DFT results

- silver(I,III) oxide (AgO) [C2/m]: r2SCAN meta-GGA ρ 7.72 g/cm3, ΔE vs. competing phases 23 meV per atom, E<sub>coh</sub> per atom 2.99 eV/atom, D(E<sub>F</sub>) 0.20 per eV per atom; vs measured: AgO (P21/c): density 7.4 g/cm³ (pycnometer)
- quartz-type BAsO4 [P3121]: r2SCAN meta-GGA ρ 4.00 g/cm3, ΔE vs. competing phases 30 meV per atom, E<sub>coh</sub> per atom 5.20 eV/atom; vs measured: density 4.004 g/cm³ (high-pressure trigonal, quartz type, calculated from X-ray cell)
- CsAu<sub>2</sub>Zn<sub>2</sub> [I4/mmm]: r2SCAN+rVV10 ρ 9.16 g/cm3, ΔE vs. competing phases 122 meV per atom, E<sub>coh</sub> per atom 2.50 eV/atom, D(E<sub>F</sub>) 0.28 per eV per atom
- Li<sub>6</sub>MgO [R-3m]: r2SCAN+rVV10 ρ 1.05 g/cm3, ΔE vs. competing phases 65 meV per atom, E<sub>coh</sub> per atom 2.50 eV/atom, D(E<sub>F</sub>) 0.27 per eV per atom
- PbMgGe2O6 [C2/c]: r2SCAN meta-GGA ρ 6.14 g/cm3, ΔE vs. competing phases 6 meV per atom, E<sub>coh</sub> per atom 4.93 eV/atom
- RaBaBi [I4/mmm]: r2SCAN+rVV10 ρ 6.77 g/cm3, ΔE vs. competing phases 67 meV per atom, E<sub>coh</sub> per atom 3.06 eV/atom, D(E<sub>F</sub>) 0.46 per eV per atom
- Ba2Mo3As3 [P-6m2]: r2SCAN+rVV10 ρ 6.83 g/cm3, ΔE vs. competing phases -57 meV per atom, E<sub>coh</sub> per atom 4.76 eV/atom, D(E<sub>F</sub>) 0.12 per eV per atom
- cesium hexabromobismuthate(III) (Cs<sub>3</sub>BiBr<sub>6</sub>) [P2<sub>1</sub>/c]: r2SCAN+rVV10 ρ 4.22 g/cm3, ΔE vs. competing phases 45 meV per atom, E<sub>coh</sub> per atom 2.96 eV/atom
- antimony(III) oxide (Sb<sub>2</sub>O<sub>3</sub>) [P2<sub>1</sub>]: r2SCAN+rVV10 ρ 5.63 g/cm3, ΔE vs. competing phases 19 meV per atom, E<sub>coh</sub> per atom 4.26 eV/atom; vs measured: Sb2O3 (phase not stated): cohesive energy 4.0547 eV per atom (0 K); Sb2O3 (valentinite, Pccn): density 5.8 g/cm³
- LaCuAsH [P3m1]: r2SCAN meta-GGA ρ 6.96 g/cm3, E<sub>coh</sub> per atom 4.26 eV/atom
- HgTh<sub>2</sub>N<sub>2</sub> [I4/mmm]: GGA-PBE ρ 10.49 g/cm3, ΔE vs. competing phases -89 meV per atom, E<sub>coh</sub> per atom 5.98 eV/atom, D(E<sub>F</sub>) 0.43 per eV per atom
- PtSi2As2 [P21]: r2SCAN meta-GGA ρ 7.23 g/cm3, E<sub>coh</sub> per atom 4.48 eV/atom, D(E<sub>F</sub>) 0.141 per eV per atom